First-principles data

| formula | symmetry | theory | result |
|---|---|---|---|
| TlLa₂AgS₄ | Cmcm, No. 63 | r2SCAN+rVV10 shifted to the HSE06 gap | refractive index at long wavelengths 2.53; electronic permittivity 6.39; refractive index at 589 nm 2.72; birefringence at long wavelengths 0.050; birefringence at 589 nm 0.055; onset of direct absorption at 1 per μm 3.15 eV |
| brannerite-type ZnV2O6 | C2/m | r2SCAN shifted to the HSE06 gap | refractive index at long wavelengths 2.30; electronic permittivity 5.31; refractive index at 589 nm 2.41; birefringence at long wavelengths 0.223; birefringence at 589 nm 0.256; Abbe number 17 |
| Tl2TiSb2Se6 | C2/m | r2SCAN+rVV10 shifted to the HSE06 gap | refractive index at long wavelengths 4.08; electronic permittivity 16.6; refractive index at 589 nm 3.26; birefringence at long wavelengths 0.933; birefringence at 589 nm 1.607; onset of direct absorption at 1 per μm 1.10 eV |
| Ba₃Zn₅In₂O₁₁ | F4̄3m, No. 216 | r2SCAN shifted to the HSE06 gap | refractive index at long wavelengths 1.95; electronic permittivity 3.81; refractive index at 589 nm 2.00; Abbe number 25; onset of direct absorption at 1 per μm 3.42 eV; calculated onset above band gap 0.02 eV |
| LiBaIrF₆ | P312, No. 149 | r2SCAN shifted to the HSE06 gap with spin–orbit coupling | refractive index at long wavelengths 1.53; electronic permittivity 2.35; refractive index at 589 nm 1.54; birefringence at long wavelengths 0.005; birefringence at 589 nm 0.005; Abbe number 72 |
| K2SrNpCl8 | P2/m | r2SCAN+rVV10 shifted to the HSE06 gap | refractive index at long wavelengths 1.77; electronic permittivity 3.14; refractive index at 589 nm 1.83; birefringence at long wavelengths 0.045; birefringence at 589 nm 0.066; onset of direct absorption at 1 per μm 2.64 eV |
| Mn2ZrGe4O12 | P4/nbm | r2SCAN+U shifted to the HSE06 gap | refractive index at long wavelengths 1.86; electronic permittivity 3.46; refractive index at 589 nm 1.89; birefringence at long wavelengths 0.006; birefringence at 589 nm 0.006; Abbe number 39 |
| LiCa₂ReN₄ | P2₁/m, No. 11 | r2SCAN shifted to the HSE06 gap | refractive index at long wavelengths 2.40; electronic permittivity 5.78; refractive index at 589 nm 2.53; birefringence at long wavelengths 0.090; birefringence at 589 nm 0.103; Abbe number 14 |